| Formula | Space group | Case | Theory | CQ(⁶⁷Zn) [MHz] | Voronoi spin population of the atom [electrons] |
|---|---|---|---|---|---|
| InGaZnO4 | P2/m | Al on Zn's site next to N on O's site, Ga and Zn ordered in rows, charge +1, spin 1/2, on the O site with 2 Ga and 2 Zn at a mean 2.03 Å, about Cs symmetry, nucleus: Zn with 4 O at 1.93 to 2.03 Å, 2.55 Å from the atom with the most spin | DD-PBE0 on HSE06 geometries | 8.99 | 0.015 |
| B4 zinc monoxide | - | H–Cu complex (H_i–Cu_Zn), charge +1, spin 1/2, about Cs symmetry, nucleus: Zn with 4 O at 1.96 to 2.02 Å, 3.04 Å from the atom with the most spin, mean of 2 alike | r2SCAN on HSE06 geometries | 7.42 | 0.002 |